the Σ17 (530)[001] symmetric tilt grain boundary in CsCl-type RhAl by RPBE (remark: not checked against measurements) → work of separation of the interface 2.38 J/m^2
coincidence interface of Ir(111) with N-terminated WC-type TaN(0001), coincidence-site match of 16:13 surface cells, θ = 13.9°, TaN strain 2.7%, 2.7% by r2SCAN meta-GGA (remark: this method missed its lab check; an idealized interface; the parted face is only metastable) → work of separation for cleavage at the interface, each surface retaining its interfacial atoms 2.95 J/m^2